Simulation summary

MnPd₈ intermetallic (I4/mmm, no. 139) by DFT-PBEsol => bulk elastic modulus 192 GPa
Sr₆Pt₂Au intermetallic (P3̄1m, no. 162) by PET-MAD-S 1.6 (machine-learned potential) => bulk elastic modulus 27 GPa
In4TeS3 (Pm) by MACE-MPA-0+D3(BJ) (machine-learned potential) (remark: doubtful: it relaxed to a cell whose proportions differ from the given one's by over 8%) => bulk elastic modulus 39 GPa
Hf2Ta2GaSi (C2) by PET-OMat-S (machine-learned potential) => bulk elastic modulus 158 GPa
NiAu₄Sn₁₀ intermetallic (R3̄m, no. 166) by DFT-PBEsol => bulk elastic modulus 79 GPa
Mg₆SiCTe₂ (Fm3̄m, no. 225) by DFT-PBEsol => bulk elastic modulus 57 GPa
Y₄Ir₃Au intermetallic (P4/mmm, no. 123) by DFT-PBEsol => bulk elastic modulus 125 GPa
K₂PtSb₂ (potassium platinum antimonide) (Cmcm, no. 63) by DFT-PBEsol => bulk elastic modulus 19 GPa
Rh₃Ni intermetallic (Pm3̄m, no. 221) by DFT-PBEsol => bulk elastic modulus 270 GPa
CuInSn intermetallic (F4̄3m, no. 216) by PET-OMAD-S (machine-learned potential) => bulk elastic modulus 65 GPa
Sn₃Ge₂ (tin germanide) (Imma, no. 74) by PET-OMAD-S (machine-learned potential) => bulk elastic modulus 46 GPa
In₄GaPSb₄ (Cm, no. 8) by DFT-PBEsol => bulk elastic modulus 48 GPa
Al8P5As3 (Cm) by PET-OMat-S (machine-learned potential) => bulk elastic modulus 76 GPa
ZrRuAl intermetallic (P6̄2m, no. 189) by PET-OMat-S (machine-learned potential) => bulk elastic modulus 148 GPa
PtAg8 (I4/mmm) by PET-OMAD-S (machine-learned potential) => bulk elastic modulus 127 GPa
Y₅TiN₆ (yttrium titanium nitride) (C2/m, no. 12) by PET-MAD-S 1.6 (machine-learned potential) => bulk elastic modulus 161 GPa